Calculated properties

Q: What does DFT (PBE) give for a PtCrSb2(10-10) slab (space group P-3m1) (14.3 Å film)?
A: The work function is 4.65 eV.

Task: estimate the DFT-LDA result for a bismuth dopant on a cadmium site (Bi_Cd) in PbCdSSe (space group P3m1) (1 in 9) (remark: doubtful).
Answer: net spin moment of the cell 0.001 μB and largest spin moment on one atom 0.000 μB

Q: What does MACE-MPA-0 (machine-learned potential) give for LiCuBi2O6 (space group R32)?
A: The formation energy is -1.13 eV per atom.

Q: What does DFT-LDA give for a 2D sheet of InGaSSe (space group P3m1) (4 layers) (remark: doubtful)?
A: The electron affinity is 5.55 eV.

Q: What does WC give for a neutral copper interstitial defect (Cu_i) in calcium fluoride (CaF2) (space group I4/mmm) (under +1% of biaxial strain in the (001) plane, 24-atom cell, Ca-rich) (remark: doubtful: it includes the strain energy of another functional's geometry)?
A: The formation energy is 4.89 eV.

Q: What does r2SCAN meta-GGA give for the (010) surface of Th2SiGe (space group Pmc21) (17.6 Å film)?
A: The work function is 3.34 eV.

Q: What does DFT (PBE) give for a neutral In vacancy in Sc2InAlO6 (space group R3) (40-atom cell)?
A: The mean outward shift of the defect site's first shell of neighbours is 0.164 Å and the largest shift of a host atom is 0.334 Å.

Task: estimate the DFT-LDA result for a neutral Ga-on-In antisite in In2GaAlO6 (space group P-6m2) (30-atom cell).
Answer: theoretical widest gap near the Fermi level 1.406 eV and theoretical gap between filled and empty levels 1.406 eV

Q: What does MACE-MPA-0 (machine-learned potential) give for HfTaZr6Si8 (space group Pm)?
A: The volume is 17.2 Å³ per atom.

Q: What does DFT (PBE) give for the (100) surface of PdSe2 (space group Pa-3) (6.2 Å film)?
A: The density of states within about 0.2 eV of the Fermi level is 0.285 states/eV per atom.

Task: estimate the DFT (PBE) result for Mo substituting for W in W (space group Im-3m) (1 in 32).
Answer: lattice constant a 3.183 Å, mean distance from the doped site to its 8 nearest neighbours 2.754 Å and change in volume per atom -0.061 %

Q: What does HSE06 hybrid DFT give for LuGaO3 (space group P6_3cm)?
A: The theoretical widest gap near the Fermi level is 4.623 eV and the theoretical gap between filled and empty levels is 4.623 eV.

Task: estimate the rVV10 result for a 2D sheet of lead bromide (PbBr2) (space group R-3m) (2 layers).
Answer: mean distance to the nearest neighbour 3.082 Å, height between the outermost atoms 9.722 Å and mean spacing of the layers 6.288 Å

Task: estimate the DFT (PBE) result for the (001) surface of CsI3 (space group Pnma) (5.2 Å film).
Answer: surface energy 0.05 J/m²

Task: estimate the DFT (PBE) result for a neutral hydrogen interstitial defect (H_i) in TiSi5C6 (space group P3m1) (48-atom cell, from the pure elements) (remark: doubtful: it includes the strain energy of another functional's geometry).
Answer: formation energy 0.75 eV

Task: estimate the MACE-MPA-0+D3(BJ) (machine-learned potential) result for ordered InTe0.5Se0.5 (space group P6_3mc).
Answer: shear modulus (Hill average) 10.68 GPa, Young's modulus (Hill average) 28.01 GPa, elastic constant C11 49.79 GPa, elastic constant C12 19.19 GPa, elastic constant C13 12.20 GPa and elastic constant C33 39.18 GPa

Q: What does DFT (PBEsol) give for KRbHg7 (space group P3m1)?
A: The formation energy is -0.22 eV per atom.

Task: estimate the DFT-LDA result for a neutral copper interstitial defect (Cu_i) in WVS4 (space group P-6m2) (24-atom cell, from the pure elements) (remark: doubtful: it includes the strain energy of another functional's geometry).
Answer: formation energy -0.41 eV

Q: What does DFT (PBE) give for an ordered Hf0.5Ti0.5O2(010) slab (space group P2_1/m) (3.6 Å film)?
A: The ionization potential is 7.81 eV.

Task: estimate the DFT-LDA result for the neutral selenium vacancy (V_Se) (site 4 of 4) in ordered Ta0.75Nb0.25Se2 (space group P-6m2) (36-atom cell).
Answer: density of states within about 0.4 eV of the Fermi level 0.510 states/eV per atom

As measured, HfO2 (phase not stated) has an electron affinity of 2.7 eV.
Q: What does HSE06@PBE give for a m-hafnium oxide(001) slab (5.2 Å film)?
A: The electron affinity is 2.25 eV.

Q: What does r2SCAN meta-GGA give for an aluminum dopant on a tin site (Al_Sn) in ordered Sn0.25Si0.75 (space group R3m) (1 in 7)?
A: The lattice constant a is 4.006 Å, the lattice constant c is 19.98 Å, the mean distance from the doped site to its 4 nearest neighbours is 2.428 Å and the change in volume per atom is -1.486 %.

Q: What does DFT (PBE) give for an arsenic dopant on a carbon site (As_C) (next to 1 Hf and 3 Si) in HfSiC2 (space group P6_3mc) (under +0.8% of biaxial strain in the (0001) plane (on the ordered crystal's own axes), 25% As)?
A: The theoretical gap between filled and empty levels is 0.000 eV.

Task: estimate the DFT (PBEsol) result for a CuIn2(010) slab (space group C2/m) (3.5 Å film).
Answer: mean distance to the nearest neighbour 2.569 Å, distance between the film's outermost nuclei 1.659 Å and shortest distance between two atoms 2.569 Å

When RuO2 (P42/mnm) is measured, the work function is 4.9 eV.
Q: What does DFT (PBEsol) give for the (100) surface of RuO2 (space group P42/mnm) (8.9 Å film)?
A: The work function is 5.65 eV.

Q: What does r2SCAN meta-GGA give for the (001) surface of B20 RhGe (space group P213) (9.7 Å film)?
A: The density of states within about 0.2 eV of the Fermi level is 0.508 states/eV per atom.

Q: What does DFT-LDA give for Bi substituting for S in Mg6O4SeS (space group P-3m1) (1 in 4)?
A: The density of states within about 0.4 eV of the Fermi level is 0.087 states/eV per atom.

Q: What does DFT-LDA give for Ni2Cu3Au3 (space group P2/m) (remark: doubtful: the average over energy may be far from the value at the Fermi level itself, and can even change the other way)?
A: The density of states within about 0.4 eV of the Fermi level is 0.600 states/eV per atom.

Q: What does PBE+D3(BJ) give for hafnium disulfide (HfS2) (space group P6_3mc)?
A: The volume is 21.9 Å³ per atom.

Q: What does DFT (PBEsol) give for an ordered Cd0.5Zn0.5Se(010) slab (space group Cm) (4.1 Å film)?
A: The mean distance to the nearest neighbour is 2.418 Å, the distance between the film's outermost nuclei is 2.962 Å and the shortest distance between two atoms is 2.364 Å.

Q: What does DFT (PBEsol) give for a CoNi(11-20) slab (space group R-3m) (4.9 Å film)?
A: The net magnetic moment is 1.25 μB per atom.

Q: What does Stillinger-Weber (force field) give for a sheet of MoW3S8 (remark: doubtful: the cell and its end members may not have kept one structure)?
A: The energy of mixing from MoS2 and WS2 as such sheets is 0.052 meV/atom.